Simulation summary

Q: What does r2SCAN give for Hf substituting for V in TaV2 (I41/amd) (under -1.5% of biaxial strain in the (001) plane, 25% Hf) (remark: doubtful: the average over energy may be far from the value at the Fermi level itself, and can even change the other way)?
A: The average DOS within approximately ±0.4 eV of the Fermi level is 1.090 states/eV per atom.